crystal & symmetry & system & method & remark & result \\
\hline
interstitial H in amorphous InGaZnO4 (cooled at 270 K/ps) & - & 168-atom sample no. 6 & r²SCAN + transition-state theory & a learned potential made the glass; the activation energy is too high, to judge by measurements & log₁₀(D / cm² s⁻¹) in charge state +1 at 100 °C -19.1; log₁₀(D / cm² s⁻¹) in charge state +1 at 200 °C -15.5; log₁₀(D / cm² s⁻¹) in charge state +1 at 300 °C -13.2; log₁₀(D / cm² s⁻¹) in charge state +1 at 400 °C -11.5 \\
Si(100)-(2×1) with two H atoms per dimer, one at each end & - & C atom (in C7H7O; bonded to 2 H, O and C) of reacted benzaldehyde (turned into C7H7O (with H from the slab, on Si)), adsorption density 0.85 nm⁻² & PBEsol ΔSCF on r²SCAN+rVV10 geometries & not checked against measurements; other products may be lower & core-level C 1s binding-energy shift (relative to C bonded to H, O and C in gaseous benzaldehyde) -2.05 eV \\
amorphous InGaZnO_x (In/Ga/Zn molar ratio 5/1/3) & - & O atom (neighbours Zn at 2.07 Å (which has 4 O), In at 2.09 Å (6 O), In at 2.11 Å (6 O), In at 2.20 Å (5 O); 2.5 Å from the defect) at interstitial H (charge -1; as H on metal; nearest metals Zn at 1.7 Å, In at 2.0 Å, In at 3.0 Å, Zn at 3.1 Å and In at 3.5 Å) & r²SCAN & not checked against measurements; a learned potential made the glass; usually not the lowest form at this charge; without the cell's charged background, about 0.2 eV higher per unit of positive charge; with the core hole its sign may differ & O 1s BE shift (initial state only) vs. mean O BE of the defect-free film -0.63 eV; change in the atom's initial-state O 1s binding energy on introducing the defect -0.56 eV \\
Si0.5Ge0.5(100)-(2×1), with one H on each dimer atom & - & etch step (*Si)Ge(OH)3 + H2O(g) → *SiH + Ge(OH)4(g) (H2O breaking the last Ge-Si back bond; once the site has reacted with 2 H2O), at the Ge that starts bonded to O at 1.78, O at 1.79, O at 1.80 and Si at 2.39 Å, whose 2.39 Å bond breaks, 1.22 nm² cell & RPBE//r²SCAN+rVV10 & not checked against measurements; one random arrangement of the alloy & adsorption energy E_ads before reaction (negative = exothermic) -0.16 eV \\
thermal ALD of Ru on Ru(0001) from RuO4, then CH3CH2OH & - & doses: 10 Pa for 2 s then 100 Pa for 10 s, with 5 s purges & a mean-field microkinetic model on RPBE//rev-vdW-DF2 (worse than guessing on published processes) & this model missed its lab check; no growth of Ru, with solid RuO2 favoured; that may be false, as this functional puts deposition too far uphill & net per-cycle Ru growth at 200 °C 0.00 atoms/nm²; net per-cycle Ru growth at 300 °C 0.00 atoms/nm² \\
amorphous InGaZnO_x (In/Ga/Zn molar ratio 2/2/1) & - & Ga atom (bonded to 5 O; 2.52 Å from the defect) at interstitial H (charge -1; as a hydroxyl; nearest metals Ga at 2.3 Å, In at 2.4 Å, In at 2.4 Å, Zn at 2.5 Å and Ga at 2.5 Å) & r²SCAN & not checked against measurements; a learned potential made the glass; it may ionize in a larger cell; metals trap two of the electrons, and in HSE06 such forms are almost never as stable as charge +1; without the cell's charged background, about 0.2 eV higher per unit of positive charge; with the core hole its sign may differ & Ga 1s BE shift (initial state only) vs. mean Ga BE of the defect-free film -0.34 eV; change in the atom's initial-state Ga 1s binding energy on introducing the defect -0.20 eV \\
Cl + Bi system (two neutral atoms in free space) & - & lowest-energy state found, classical scattering from the repulsive branch, Cl incident on Bi at rest, as a function of laboratory energy & scalar-relativistic r²SCAN & not checked against measurements & nuclear stopping cross-section S_n(E) at E = 117 eV 140 eV Å²; nuclear stopping cross-section S_n(E) at E = 351 eV 255 eV Å²; nuclear stopping cross-section S_n(E) at E = 1170 eV 450 eV Å²; nuclear stopping cross-section S_n(E) at E = 3509 eV 685 eV Å² \\
Cu2O & Pn-3m & Sb on Cu's site, with the pure elements as reservoirs & HSE06 & not checked against measurements & energy of defect formation with the Fermi level at the gap centre 1.74 eV; defect charge state q (E_F at midgap) 0.00 e; energy of formation for net charge +2 with the electron chemical potential at the VBM 1.05 eV; energy of formation for net charge +1 with the electron chemical potential at the VBM 1.12 eV; energy of formation for net charge 0 with the electron chemical potential at the VBM 1.74 eV; energy of formation for net charge -1 with the electron chemical potential at the VBM 3.49 eV \\
scission of surface-bound Mo(CO)2(NO) into surface-bound Mo(CO)2 and NO on Mo(110) & - & - & r²SCAN+rVV10//rev-vdW-DF2 & the same calculation in rev-vdW-DF2 missed its lab check; the barrier may be far too high, as the path may not begin at the reactant's lowest pose; no saddle, as the path falls straight to the products & forward barrier on the proposed reaction coordinate, measured from the adsorbed reactant 0.49 eV \\
interstitial boron just below the silicon-terminated (112) surface of tetragonal MoSi2 & - & 1.2 B atoms/nm², lowest-energy site 2.15–4.3 Å below the surface & rev-vdW-DF2 & - & largest atomic displacement in the host lattice 0.48 angstrom; energy penalty for host lattice deformation 1.51 eV \\
gaseous SiOBr2 & - & name: dibromooxosilicon & B2GP-PLYP-D3(BJ)//ωB97X-D3(BJ) & not checked against measurements & vertical electron affinity 0.58 eV; adiabatic electron affinity EA_ad 1.96 eV; anion VDE 3.11 eV \\
low-cristobalite SiO2 (101) facet terminated by single silanols at 4.9/nm² & - & Zr atom (bonded to 4 Br, and to 2 O of the surface) of intact adsorbed ZrBr4, adsorption density 0.61 nm⁻² & HSE06 ΔSCF on r²SCAN+rVV10 geometries & not checked against measurements; less sure for a transition metal in a compound & XPS chemical shift of Zr 3d5/2 vs. Zr bonded to 4 Br in ZrBr4(g) -0.48 eV \\